Simulation summary

1. polar orthorhombic (Pca21) Hf0.5Zr0.5O2 with Ca on 6.25% of the cation sites and compensating vacancies on 3.12% of the O sites, clamped to the polar phase's (001) plane at 0% biaxial strain, in its own lowest orientation, one quasi-random Hf15Zr15Ca2O62 cell: r2SCAN+rVV10 V per cation 33.84 Å^3, σin-plane, mean (+ tensile, − compressive) 0.0 GPa
2. β-Si3N4(0001) with 6.0 NH2 and 6.0 NH per nm², reaction N-H* + N-Ta(NH2)4* → (N)2Ta(NH2)3* + NH3 (condensation; following N-H* + TaCl5 → N-TaCl4* + HCl and then N-TaCl4* + NH3 → N-TaCl3(NH2)* + HCl and then N-TaCl3(NH2)* + NH3 → N-TaCl2(NH2)2* + HCl and then N-TaCl2(NH2)2* + NH3 → N-TaCl(NH2)3* + HCl and then N-TaCl(NH2)3* + NH3 → N-Ta(NH2)4* + HCl; the grafted Ta is bonded to one NH of the surface), 1.50 nm² cell: r2SCAN+rVV10 (remark: may be largely strain) ZPE correction to the reaction energy, to the separated products -0.03 eV
3. rutile titanium dioxide, substitutional Mn on the Ti site, M_tot = 3 μ_B at q = 0, M_tot = 4 μ_B at q = -1: DFT-HSE06 (remark: depends on the cell's size; such energies were too low in their lab check) Eem for electron capture at q = 0 (vertical, if radiative) 0.70 eV, vertical optical transition energy for electron ionization at q = -1 2.94 eV
4. interstitial Mo in amorphous Zn2SiO4, charge state 0, ground-state site in each structural model, averaged over models: PBEsol on r2SCAN geometries (remark: not checked against measurements; a learned potential made the glass; charge or spin leaves the guest in some cells; an electronic state is unsure; this method may prefer other sites) insertion energy relative to bulk Mo 2.66 eV
5. Cu(dmap)2* to Cu(CH3N(CH3)CH2CH(CH2)O)(dmap)* + H* step on Al-terminated θ-CuAl2(001) at a C2H5 precoverage of 2.7 per nm², 1.83 nm² cell, dmap: 1-dimethylamino-2-propoxide: harmonic transition-state theory on optB88-vdW//rev-vdW-DF2 (remark: the same calculation in rev-vdW-DF2 missed its lab check on clean surfaces' barriers; the surface itself rearranges; an adsorbed state may be short-lived; may be too fast, as any rise to the separated fragments isn't counted) base-10 logarithm of the forward reaction rate constant in s⁻¹ at 200 °C -2.0, base-10 logarithm of the forward reaction rate constant in s⁻¹ at 300 °C 0.7, base-10 logarithm of the forward reaction rate constant in s⁻¹ at 400 °C 2.5
6. InAlP2 (P-4m2), interstitial Pd: DFT-r2SCAN (remark: the spin is unsure; a lower state may be missing) no. of unpaired e⁻ (charge +1) 1, no. of unpaired e⁻ (charge 0) 0.0, μ_Pd in the PAW sphere at defect charge state q = +1 0.22 Bohr magnetons
7. magnesium oxide (MgO), substitutional Pd on the Mg site, charge +1, spin 1/2, about D4h symmetry, nucleus: Mg with 6 O at 2.05 to 2.11 Å, 4.26 Å from the atom with the most spin, mean of 2 alike: DD-PBE0 on HSE06 geometries (remark: the isotropic part lacks core polarization) isotropic HFCC of magnesium-25 -3.38 MHz, anisotropic ²⁵Mg hyperfine coupling constant b (A∥ = a + 2b) -0.51 MHz
8. (10-10) face of GaN, capped with one F per top-layer Ga and one H per top-layer N, after adsorbing 8.1 HF per nm², removal of one surface atom as GaF3(g), A = 0.99 nm² per surface cell: rev-vdW-DF2//r2SCAN+rVV10 (remark: not checked against measurements; a rebuilt layer, which a real surface needn't reach; an upper bound) E_rem, lowest value among the sites found, any ligands sourced from the surface 2.23 eV
9. Co(CH3CH(CH3)NC(CH2)NCH(CH3)CH3)/CoSi2(110) (Co/Si-terminated): RPBE//rev-vdW-DF2 (remark: the same calculation in rev-vdW-DF2 missed its lab check) E_f (vs. Co(s), CH4(g), NH3(g), H2(g)) 8.60 eV
10. amorphous Al2O3 layer on a bixbyite-structured In2O3(001) substrate, Al atom (bonded to 5 O at 1.74 to 2.03 Å; 3.8 Å from the defect's centre; 1.4 Å into the amorphous Al2O3 from the interface) at an O vacancy with 2 N in place of 2 O beside it (charge +4; 0.9 Å into the amorphous Al2O3 from the interface) in a stack: DFT-HSE06 (remark: one small model of the interface; includes a wider rearrangement of the stack; atoms move off their sites) net charge on Al from ground-state IAO population analysis 1.31 e
11. bilayer of GaSe-type Ga2SeTe (Se-Ga-Ga-Te from the bottom) on SnSe2 in AbC BccB stacking, sites labeled bottom to top, uppercase for anions and lowercase for cations, strained to the same lattice parameter: r2SCAN+rVV10 (remark: not checked against measurements) E_VBM(Γ) − E_vac (top side) -5.162 eV, share of the VBM partial charge density in layer 1 from the bottom 0.00 %, share of the VBM partial charge density in layer 2 from the bottom 100 %, M-point conduction-band minimum (CBM) measured from the upper-surface vacuum level -4.923 eV, CBM weight on layer 1 from the bottom 97 %, CBM weight on layer 2 from the bottom 3 %
12. MgZnO2 (Pmc2₁) with 12.5% Nb substitution for Mg (2.6×10²¹ cm⁻³), ordered alloy, periodic dopants in charge state q = 0, undoped lattice parameters from r2SCAN, w/o SOC: DFT-r2SCAN (remark: not checked against measurements) projection of the CBM state onto Nb 3.0 %, energy of the minority-spin conduction band edge relative to the majority-spin edge 0.089 eV